Q: What does r2SCAN+rVV10 give for ZnMe2 adsorbed on amorphous SiO2 with 4.1 OH per nm² (adsorbed as the whole molecule, 0.69 per square nanometre) (remark: one small patch, and a learned potential made the glass; the surface is metastable, as it has a lower form)?
A: The deformation energy of the surface is 0.13 eV, the deformation energy of the adsorbate is 0.02 eV, the interaction energy of the deformed adsorbate and surface is -0.80 eV and the nonlocal dispersion term of the adsorption energy is -0.35 eV.

Q: What does r2SCAN+rVV10 give for HfCp2Cl2 adsorbed on amorphous HfO2 with 6.7 OH per nm² (coverage 0.84 per nm², intact) (remark: one small patch, and a learned potential made the glass)?
A: The deformation energy of the surface is 0.09 eV, the deformation energy of the adsorbate is 0.03 eV, the interaction energy of the deformed adsorbate and surface is -1.44 eV and the nonlocal dispersion term of the adsorption energy is -0.72 eV.

Task: estimate the r2SCAN+rVV10 result for (benzene)(1,3-cyclohexadiene)ruthenium adsorbed on hydroxylated anatase TiO2(001), with 4.7 terminal OH per nm² (adsorbed as the whole molecule, 0.78 per square nanometre) (remark: the real surface's reconstruction is left out).
Answer: deformation energy of the surface 0.12 eV, deformation energy of the adsorbate 0.04 eV, interaction energy of the deformed adsorbate and surface -1.01 eV and nonlocal dispersion term of the adsorption energy -0.45 eV

Task: estimate the r2SCAN+rVV10 result for BF3 adsorbed on Si0.5Ge0.5(100)-(2×1), with one Cl on each dimer atom (coverage 0.82 per nm², intact) (remark: one random arrangement of the alloy).
Answer: deformation energy of the surface 0.01 eV, deformation energy of the adsorbate 0.00 eV, interaction energy of the deformed adsorbate and surface -0.22 eV, nonlocal dispersion term of the adsorption energy -0.12 eV, zero-point energy change on adsorption 0.01 eV and highest harmonic wavenumber of the adsorbate 1450 cm-1

Task: estimate the r2SCAN+rVV10 result for the HCl/TaC(100) adsorption system with a bare substrate (adsorbed as the whole molecule, 0.78 per square nanometre) (remark: at best metastable, as a reacted form is lower in r2SCAN+rVV10).
Answer: deformation energy of the surface 0.00 eV, deformation energy of the adsorbate 0.04 eV, interaction energy of the deformed adsorbate and surface -0.41 eV, nonlocal dispersion term of the adsorption energy -0.12 eV, zero-point energy change on adsorption 0.02 eV and highest harmonic wavenumber of the adsorbate 2196 cm-1

Task: estimate the r2SCAN+rVV10 result for dicobalt hexacarbonyl tert-butylacetylene adsorbed on β-Si3N4(0001) with 6.0 F and 6.0 NH per nm² (adsorbed as the whole molecule, 0.67 per square nanometre).
Answer: deformation energy of the surface 0.02 eV, deformation energy of the adsorbate 0.02 eV, interaction energy of the deformed adsorbate and surface -0.94 eV and nonlocal dispersion term of the adsorption energy -0.67 eV

Task: estimate the r2SCAN+rVV10 result for SiMe3F adsorbed on fluorinated α-Al2O3(0001), with 15.3 bridging F per nm² (coverage 0.73 per nm², intact).
Answer: deformation energy of the surface 0.01 eV, deformation energy of the adsorbate 0.00 eV, interaction energy of the deformed adsorbate and surface -0.34 eV and nonlocal dispersion term of the adsorption energy -0.24 eV

Task: estimate the r2SCAN+rVV10 result for MoO₂Cl₂ on a fluorinated bixbyite Y₂O₃(111) slab with 3.1 F in bridging sites per nm² (adsorbed as the whole molecule, 0.52 per square nanometre) (remark: at best metastable, as a reacted form is lower in r2SCAN+rVV10).
Answer: deformation energy of the surface 1.07 eV, deformation energy of the adsorbate 1.58 eV, interaction energy of the deformed adsorbate and surface -5.26 eV, nonlocal dispersion term of the adsorption energy -0.39 eV, zero-point energy change on adsorption 0.04 eV and highest harmonic wavenumber of the adsorbate 941 cm-1

Q: What does r2SCAN+rVV10 give for tBuCOOH adsorbed on bare TiN(100) (adsorbed as the whole molecule, 0.86 per square nanometre) (remark: at best metastable, as a reacted form is lower in r2SCAN+rVV10)?
A: The deformation energy of the surface is 1.02 eV, the deformation energy of the adsorbate is 2.92 eV, the interaction energy of the deformed adsorbate and surface is -5.25 eV and the nonlocal dispersion term of the adsorption energy is -0.59 eV.

Task: estimate the r2SCAN+rVV10 result for HCl adsorbed on Si(111), with one CH3 on each top Si atom (coverage 0.87 per nm², intact).
Answer: deformation energy of the surface 0.01 eV, deformation energy of the adsorbate 0.00 eV, interaction energy of the deformed adsorbate and surface -0.15 eV, nonlocal dispersion term of the adsorption energy -0.07 eV, zero-point energy change on adsorption 0.03 eV and highest harmonic wavenumber of the adsorbate 2872 cm-1

Task: estimate the r2SCAN+rVV10 result for AlMe2Cl adsorbed on bare CoSi2(111), ending in a Si-Co-Si trilayer (adsorbed as the whole molecule, 0.91 per square nanometre) (remark: at best metastable, as a reacted form is lower in r2SCAN+rVV10).
Answer: deformation energy of the surface 0.08 eV, deformation energy of the adsorbate 1.49 eV, interaction energy of the deformed adsorbate and surface -2.95 eV and nonlocal dispersion term of the adsorption energy -0.42 eV

Task: estimate the r2SCAN+rVV10 result for Co(CO)₃(NO) adsorbed on Ru(0001) bearing a monolayer H overlayer in fcc hollows (adsorbed as the whole molecule, 0.99 per square nanometre) (remark: at best metastable, as a reacted form is lower in r2SCAN+rVV10).
Answer: deformation energy of the surface 0.00 eV, deformation energy of the adsorbate 0.00 eV, interaction energy of the deformed adsorbate and surface -0.49 eV and nonlocal dispersion term of the adsorption energy -0.39 eV